Simulation summary

Calculations on Ni3Sb2As2 (space group P21/c) with DFT (r2SCAN) yield a formation energy of -0.21 eV/atom. With hybrid DFT (HSE06), we obtain for InCoIrSc (space group F-43m) (remark: doubtful: it includes the strain energy of another functional's geometry) a formation energy of -0.48 eV/atom. Calculations on Pt4ZrS5Se5 (space group Cm) with optB88-vdW (remark: doubtful: it includes the strain energy of another functional's geometry) yield a formation energy of -0.66 eV/atom. Calculations on LaCN2F (space group P21/m) with PET-MAD-S 1.6 (machine-learned potential) yield a formation energy of -1.93 eV/atom. With MACE-MPA-0 (machine-learned potential), we obtain for IrCo3Ce2B4C2 (space group C222) a formation energy of -0.53 eV/atom. Calculations on UPt5 (space group F-43m) with DFT (PBEsol) yield a formation energy of -0.51 eV/atom. Calculations on BaPdAg2Ga4 (space group R-3m) with vdW-DF3-opt2 (remark: doubtful: it includes the strain energy of another functional's geometry) yield a formation energy of -0.31 eV/atom. Calculations on CuFe4Hf5 (space group P4/mmm) with PET-OMat-S (machine-learned potential) yield a formation energy of -0.29 eV/atom. Calculations on Ag4Au (space group R-3m) with DFT (PBEsol) yield a formation energy of -0.02 eV/atom. Calculations on Ni3Pt (space group I4/mmm) with hybrid DFT (HSE06) (remark: doubtful: it includes the strain energy of another functional's geometry) yield a formation energy of -0.22 eV/atom. Calculations on AgNa2AsS4 (space group I-4) with DFT-LDA (remark: doubtful: it includes the strain energy of another functional's geometry) yield a formation energy of -0.56 eV/atom. With r2SCAN+SOC, we obtain for Pt6ScMg8 (space group R-3) (remark: doubtful: it includes the strain energy of another functional's geometry) a formation energy of -0.78 eV/atom.